Calculated properties

HISS run on wurtzite GaN in P63mc, interstitial F next to interstitial H, net spin 0 μB at charge +2 and 1 μB at charge +1 (remark: the same atoms are lower as another defect; it has rearranged away from the named sites; this method missed its lab check) finished: transition level above valence band (+2/+1) = 1.80 eV, transition level below conduction band (+2/+1) = 2.26 eV
HSE06 run on Ni adatom on free-standing monolayer SnS (puckered) (remark: the same atoms are lower as another defect; a hybrid suits the metal reservoir poorly; not checked against measurements) finished: formation energy when neutral (from fcc Ni) = 1.06 eV
r²SCAN run on amorphous In-Zn-O with In:Zn = 2:1, O atom (bonded to 4 In; 3.06 Å from the defect) at interstitial H (charge -1; as a hydroxyl; nearest metals In at 2.4 Å, In at 2.7 Å, In at 2.7 Å, In at 3.3 Å and In at 3.4 Å) (remark: not checked against measurements; a learned potential made the glass; it may ionize in a larger cell; metals trap two of the electrons, and in HSE06 such forms are almost never as stable as charge +1; without the cell's charged background, about 0.2 eV higher per unit of positive charge; with the core hole its sign may differ) finished: initial-state O 1s binding-energy shift (relative to its element's mean in the defect-free film) = -0.07 eV, initial-state O 1s binding-energy shift (relative to the same atom without the defect) = -0.02 eV
r²SCAN+rVV10 run on amorphous HfSiO4, reaction Si-O + CH3OH → Si-OCH3 + H-O of one molecule with one Si-O bond, at one 1.62 Å bond picked for a low transition state, with the attacked Si bonded to 4 O, and the leaving O to 1 Si and 2 Hf at angles of 93° and 171° to the bond, at the transition state (remark: a learned potential made the glass; other bonds change too; the highest of 2 saddles; the attacked bond doesn't fully break; a higher saddle may lie on the way) finished: imaginary wavenumber with the rest of the glass held still = 187 cm-1, distance from the attacked Si to the leaving O = 1.68 Å, distance from the attacked Si to the molecule's O = 2.77 Å, distance from the molecule's O to the transferred H = 1.48 Å, distance from the leaving O to the transferred H = 1.08 Å
PBEsol run on hydroxylated α-cristobalite SiO2(101) (single silanols, 4.9 OH/nm²), band of the Si-O stretch of OH bonded to Ir and Si (one mode per cell) at the reacting site after the step O-H* + Ir(EtCp)(cod) → O-Ir(cod)* + EtCpH (cod = 1,5-cyclooctadiene), 1.6 nm² per periodic cell (remark: not checked against measurements; another conformer than in r2SCAN+rVV10; the product may have lower forms) finished: infrared intensity (per cell, field normal to the surface) = 76 km/mol
rev-vdW-DF2 run on adsorbate-free Mo(110), band of the umbrella of CH3 bonded to N (mixed with the antisymmetric deformation of CH3 bonded to Mo and Si; 2 modes per cell) at the reacting site after the step SiMe3(NMe2) → SiMe3* + NMe2*, 1.1 nm² per periodic cell (remark: such values missed their lab check in r2SCAN+rVV10; the product may have lower forms) finished: harmonic wavenumber (intensity-weighted mean) = 1397 cm-1
rev-vdW-DF2 run on MoO2Cl2 on clean ZrN(100), molecular adsorption, coverage 0.73 nm⁻² (remark: the same calculation in r2SCAN+rVV10 missed its lab check) finished: adsorption energy (negative if bound) = -5.78 eV
r²SCAN run on zinc-blende GaAs in F-43m, no. 216, complex formed by hydrogen at an interstitial site and a missing arsenic atom, charge 0, Cs symmetry, local vibrational mode: the 3rd highest of 3, a bend or wag of H across its bond to Ga (remark: the cell may be too small) finished: isotope shift of the harmonic wavenumber (D in place of the defect's H) = -137.1 cm-1, harmonic H/D wavenumber ratio (D in place of the defect's H) = 1.384
r²SCAN run on amorphous Ga-Zn oxide (Ga:Zn = 2:1), Ga atom (bonded to 4 O; 1.74 Å from the defect) at an O vacancy with one H 3.4 Å away (charge +1; as H on metal; the missing O was bonded to 2 Ga and 1 Zn; the metals nearest to the vacant site are Ga at 1.7 Å, Ga at 2.0 Å, Zn at 2.1 Å, Ga at 3.3 Å and Zn at 3.4 Å) (remark: such values missed their lab check; a learned potential made the glass) finished: quadrupole coupling C_Q of ⁷¹Ga = -21.3 MHz, field-gradient asymmetry η = 0.70
r²SCAN run on amorphous In-Ga-Zn-O (In:Ga:Zn = 2:1:3), O atom (bonded to 1 In, 1 Ga and 1 Zn; 3.79 Å from the defect) (the higher in coupling of 2 such) at interstitial H (charge +1; as a hydroxyl; nearest metals Zn at 2.5 Å, Zn at 2.5 Å, Zn at 2.6 Å, In at 2.7 Å and In at 3.2 Å) (remark: such values missed their lab check; a learned potential made the glass; includes a lasting rearrangement of the glass) finished: quadrupole coupling C_Q of ¹⁷O = 5.05 MHz, field-gradient asymmetry η = 0.52
PBEsol on r²SCAN geometries run on an extra Ni atom in organosilicate glass (SiCOH) with one methyl group to three Si, charge -1, Fermi level at mid-gap, mean over cells' lowest sites (remark: not checked against measurements; the glass is a bond-switching model) finished: solution energy (against bulk Ni) = 5.24 eV, solution energy (against a free Ni atom) = -0.22 eV
r²SCAN-D4//ωB97X-D3(BJ) run on gas-phase dissociative electron attachment e⁻ + AsMe2(OiPr) → AsMe2⁻ + OiPr (remark: not checked against measurements) finished: thermochemical threshold energy at 0 K = 2.35 eV
DD-PBE0 on HSE06 geometries run on monoclinic ZrO2, complex formed by a missing oxygen atom and strontium substituting for zirconium, charge +1, spin 1/2, on the O site with 3 Zr at a mean 2.09 Å, about C1 symmetry, nucleus: Sr with 7 O at 2.29 to 3.01 Å, part of the defect, 4.24 Å from the atom with the most spin (remark: this charge is never the stable one) finished: quadrupole coupling eQVzz/h of ⁸⁷Sr = 116 MHz, net spin on the atom (in its Voronoi cell) = 0.005 electrons
r²SCAN-D4//ωB97X-D3(BJ) run on the gas-phase dissociation Mn(SiH3)(CO)4 → Mn(SiH3)(CO)3 + CO (remark: not checked against measurements; the double hybrid and the other functionals disagree; a ground state's spin is unsure) finished: bond dissociation energy at 0 K = 2.00 eV
DD-r²SCAN run on 4H-SiC in P63mc, no. 186, complex formed by nitrogen at an interstitial site and phosphorus substituting for silicon, lowest formation energy configuration for each q (remark: not checked against measurements) finished: relaxation volume (charge 0) = 8.1 Å³, slope of the formation energy with tensile biaxial strain in the (001) plane (charge 0) = -345 meV/%, slope of the formation energy with tensile strain under uniaxial stress along [100] (charge 0, minimum over orientations) = -224 meV/%, slope of the formation energy with tensile strain under uniaxial stress along [100] (charge 0, maximum over orientations) = 35 meV/%
LAK on r²SCAN geometries run on amorphous In-Ga-O with In:Ga = 1:5, Ga atom (with a share of the trapped electrons; neighbours O at 1.90, 1.90 and 1.94 Å; nearest metal Ga at 2.65 Å; 1.55 Å from the defect) at an O vacancy (charge 0; the missing O was bonded to 3 Ga; nearest metals Ga at 1.5 Å, Ga at 1.6 Å, Ga at 2.1 Å, Ga at 3.3 Å and Ga at 3.4 Å) (remark: such values missed their lab check; a learned potential made the glass; the sign means little, as η is near 1) finished: quadrupole coupling C_Q of ⁷¹Ga = -18.9 MHz, field-gradient asymmetry η = 0.90
r²SCAN run on amorphous Ga-Zn-O with Ga:Zn = 1:2, O atom (bonded to 2 Ga and 1 Zn; 2.92 Å from the defect) at interstitial H (charge -1; as H on metal; nearest metals Zn at 1.6 Å, Zn at 1.7 Å, Ga at 2.5 Å, Zn at 2.9 Å and Zn at 2.9 Å) (remark: such values missed their lab check; a learned potential made the glass; usually not the lowest form at this charge; includes a lasting rearrangement of the glass) finished: quadrupole coupling C_Q of ¹⁷O = 5.36 MHz, field-gradient asymmetry η = 0.46
LAK on r²SCAN geometries run on amorphous In-Zn oxide (In:Zn = 1:3), Zn atom (bonded to 4 O; 3.50 Å from the defect) at an O vacancy holding one H (charge +1; as H on metal; the missing O was bonded to 4 Zn; nearest metals Zn at 1.9 Å, Zn at 2.0 Å, Zn at 2.0 Å, Zn at 3.0 Å and Zn at 3.5 Å) (remark: such values missed their lab check; a learned potential made the glass) finished: quadrupole coupling C_Q of ⁶⁷Zn = -14.1 MHz
ωB97M-V//ωB97X-D3(BJ) run on gas-phase ion-pair formation e⁻ + Sb(SMe)3 → Sb(SMe)2⁺ + SMe⁻ + e⁻ (remark: not checked against measurements) finished: thermochemical threshold energy at 0 K = 7.47 eV
transition-state theory on r²SCAN+rVV10 run on β-Si3N4(0001) with 6.0 NH2 and 6.0 NH per nm², reaction N-H* + YCp3 → N-Y(C5H5)2* + CpH (first ligand exchange), 1.50 nm² cell (remark: this method missed its lab check on barriers) finished: log10 of the rate constant of crossing the barrier in s⁻¹ (from the adsorbed state, 100 °C) = -9.2, log10 of the rate constant of crossing the barrier in s⁻¹ (from the adsorbed state, 200 °C) = -4.6, log10 of the rate constant of crossing the barrier in s⁻¹ (from the adsorbed state, 300 °C) = -1.6, log10 of the rate constant of crossing the barrier in s⁻¹ (from the adsorbed state, 400 °C) = 0.5
r²SCAN run on amorphous Ga-Zn oxide (Ga:Zn = 5:1), O atom (bonded to 2 Ga and 1 Zn; 2.77 Å from the defect) at an O vacancy holding one H (charge +1; as H on metal; the missing O was bonded to 2 Ga and 1 Zn; nearest metals Ga at 1.7 Å, Zn at 2.0 Å, Ga at 2.5 Å, Ga at 2.8 Å and Ga at 3.2 Å) (remark: not checked against measurements; a learned potential made the glass; without the cell's charged background, about 0.2 eV higher per unit of positive charge; with the core hole its sign may differ) finished: initial-state O 1s binding-energy shift (relative to its element's mean in the defect-free film) = 0.32 eV, initial-state O 1s binding-energy shift (relative to the same atom without the defect) = 0.26 eV
DLPNO-CCSD(T)/CBS//B3LYP-D4 plus ωB97M-V/SMD solvation run on hydrolytic cleavage of the Si-C bond in aqueous Si(OH)3-CH3 (a cluster representing a low-k OSG dielectric), pure water, 2 explicit water molecules added, direct reaction, no adduct formed (remark: this method missed its lab check) finished: Gibbs energy of the reactant complex relative to the separated reactants (25 °C) = 16.3 kJ/mol, Gibbs energy of the transition state relative to the separated reactants (Si-O forms, Si-C breaks and 3 H transfers, 25 °C) = 229.5 kJ/mol, Gibbs energy of the product complex relative to the separated reactants (25 °C) = -75.2 kJ/mol
HSE06 on r²SCAN geometries run on amorphous In2O3, O atom (bonded to 3 In; 3.29 Å from the defect) at interstitial H (charge -1; as H on metal; nearest metals In at 1.9 Å, In at 2.0 Å, In at 2.8 Å, In at 3.3 Å and In at 3.6 Å) (remark: such values missed their lab check; a learned potential made the glass; usually not the lowest form at this charge) finished: quadrupole coupling C_Q of ¹⁷O = 5.56 MHz
PBEsol on HSE06 geometries run on β-Ga2O3 in C2/m, no. 12, complex formed by indium substituting for gallium and calcium substituting for gallium, charge +1, spin 1, on the Ga site with 6 O at a mean 2.00 Å and the Ga site with 6 O at a mean 2.00 Å, about C1 symmetry finished: net spin on all the Ca atoms = -0.01 electrons, net spin on all the Ga atoms = -0.03 electrons, net spin on all the In atoms = 0.00 electrons, net spin on all the O atoms = 2.03 electrons
r²SCAN run on gallium phosphide GaP in F-43m, no. 216, P knock-on, single 15.7 eV recoil event in a 144-atom cell at 0 K, 4-fold Ga coordination, launched ~3° from [110] and 33° from the vector to a bonded neighbour, initial line of flight passing 0.2 Å from the P atom 3.9 Å ahead (remark: not checked against measurements) finished: potential energy over the perfect crystal's (at the trajectory's highest frame) = 13.25 eV
HSE06 on r²SCAN+rVV10 geometries run on monoclinic ZrO2, space group P21/c, with Sc on 6.25% and Mo on 3.12% of cation sites, no applied stress, one SQS realization with cell contents Zr29Sc2MoO64 (remark: not checked against measurements) finished: calculated band gap (counting any defect levels) = 3.1 eV
r²SCAN with half a core hole run on amorphous In-Ga-Zn-O (In:Ga:Zn = 1:4:1), O atom (neighbours Ga at 1.91 Å (which has 4 O), In at 2.15 Å (6 O), In at 2.18 Å (6 O), In at 2.41 Å (6 O)), defect-free, melt-quenched sample 4, broadened by 1 eV, energy scale aligned to the experimental peak of ZnO (remark: such values missed their lab check; a learned potential made the glass) finished: onset of the O K-edge absorption (where the cross-section reaches 0.25 Mb) = 532.22 eV, centroid of the O K-edge absorption (over 528 to 548 eV) = 538.58 eV, peak energy of the O K-edge absorption (1st of 2 peaks) = 533.9 eV, peak energy of the O K-edge absorption (2nd of 2 peaks) = 538.7 eV
PBEsol on HSE06 geometries run on o-HfO2 in Pca21, no. 29, complex formed by titanium substituting for hafnium and carbon substituting for oxygen, charge -1, spin 1/2, on the O site with 3 Hf at a mean 2.10 Å, about C1 symmetry, nucleus: Ti with 1 C at 1.89 Å and 6 O at 2.07 to 2.38 Å, part of the defect, 1.89 Å from the atom with the most spin (remark: transition-metal guests' couplings missed their lab check; this charge is never the stable one; much of the isotropic part may be the PAW potential's error; the electron may be partly the host's own; the orbital term is left out, and may be large) finished: isotropic ⁴⁷Ti hyperfine coupling a = 2.57 MHz
ωB97X-D3(BJ) run on Ga(C2H5)F2 + HF → GaF3 + C2H6 protolysis transition state in the gas phase, singlet-state reaction finished: magnitude of the imaginary frequency = 1155 cm-1, Ga-H distance (additional bond between the two reactants) = 1.83 Å, Ga-H Mayer bond order (additional bond between the two reactants) = 0.12, total Hirshfeld charge on the first reactant's atoms = 0.07 e
HISS run on Al vacancy near the interface of SiO2 on polar Al0.25Ga0.75N surfaces, at 5.8 Å into Al0.25Ga0.75N off interface 1, the Al0.25Ga0.75N (0001) metal-polar face bordering SiO2, with bonds to 4 N (remark: one site in one model; a metastable level in HSE06; the defect moves or rebonds away from this site; not converged with the cell's size; a broken-symmetry spin state; the same calculation in HSE06 missed its lab check) finished: transition level above valence band of Al0.25Ga0.75N (+2/+1) = 1.27 eV
HSE06 run on θ-Al2O3 in C2/m, no. 12, complex formed by hydrogen at an interstitial site and hafnium substituting for aluminum, charge +1, spin 1/2, on the Al site with 6 O at a mean 1.93 Å, about Cs symmetry, nucleus: Al with 6 O at 1.88 to 2.00 Å, 4.75 Å from the atom with the most spin (remark: this charge is never the stable one) finished: quadrupole coupling eQVzz/h of ²⁷Al = 3.58 MHz, field-gradient asymmetry η = 0.18, net spin on the atom (in its Voronoi cell) = 0.005 electrons, net s spin on the atom (in its PAW sphere) = 0.002 electrons, net p spin on the atom (in its PAW sphere) = 0.002 electrons, net d spin on the atom (in its PAW sphere) = 0.001 electrons
LAK on r²SCAN geometries run on amorphous In-Ga-Zn-O (In:Ga:Zn = 1:3:6), O atom (bonded to 1 In, 1 Ga and 2 Zn; 2.83 Å from the defect) at interstitial H (charge -1; as H on metal; nearest metals Zn at 1.6 Å, Zn at 1.9 Å, Zn at 2.7 Å, Ga at 2.9 Å and Zn at 3.3 Å) (remark: such values missed their lab check; a learned potential made the glass; usually not the lowest form at this charge; includes a lasting rearrangement of the glass) finished: quadrupole coupling C_Q of ¹⁷O = 2.36 MHz